First-principles data

Task: estimate the HSE06 result for the (11-20) surface of KZnSb in P63/mmc (4.5 Å film).
Answer: ionization potential 4.01 eV

Q: What does PBEsol give for SrAg2GeS4(010) surface in #31 (film 13.0 angstroms in thickness)?
A: The ionization potential is 5.73 eV.

Q: What does HSE12 give for a sheet of Hf3Zr2SSe9 in Cm (1 layer)?
A: The ionization potential is 6.33 eV.

Q: What does r²SCAN give for Na2CuF4(010) surface in #14 (film 9.2 angstroms in thickness)?
A: The ionization potential is 5.61 eV.

Task: estimate the MVS result for a 2D slab of CdBr2 in #166 (2 ML).
Answer: ionization potential 7.98 eV

Q: What does r²SCAN+rVV10 give for a 2D slab of InSnCrF6 in #143 (number of layers: 1) (remark: doubtful)?
A: The ionization potential is 7.93 eV.

Q: What does r²SCAN+D3(BJ) give for BeAg2SnS4(100) surface in #82 (film 8.4 angstroms in thickness)?
A: The ionization potential is 5.36 eV.

Q: What does HSE06 give for LiSnBr3(010) surface in #11 (film 6.5 angstroms in thickness)?
A: The ionization potential is 6.54 eV.